Task: estimate the DD-RSH-CAM result for the N_S defect in triclinic SnAu2K2S4 (#2) (on the 2i (0.28, 0.41, 0.78) site).
Answer: (0/+) CTL above the VBM 0.24 eV, (0/+) CTL below the CBM 3.22 eV, (-/0) CTL above the VBM 2.32 eV and (-/0) CTL below the CBM 1.14 eV

Q: What does DD-RSH-CAM give for N on O's site in Sr2MgWO6 (I4/m) (site 4e at 0 0 0.26) (remark: further charges may be stable)?
A: The (2+/3+) CTL above the VBM is 1.44 eV, the (2+/3+) CTL below the CBM is 4.32 eV, the (-/2+) CTL above the VBM is 2.54 eV and the (-/2+) CTL below the CBM is 3.21 eV.

Q: What does r2SCAN+rVV10 with HSE06 band edges give for S vacancy in CsPrS2 (R-3m) (remark: further charges may be stable; 4f levels left out)?
A: The (+/2+) CTL above the VBM is 1.98 eV and the (+/2+) CTL below the CBM is 1.03 eV.

Task: estimate the r2SCAN+rVV10 with HSE06 band edges result for the Nb_Ti defect in monoclinic TiBa2S4 (#11) (remark: further charges may be stable).
Answer: (0/+) CTL above the VBM 2.46 eV and (0/+) CTL below the CBM 0.84 eV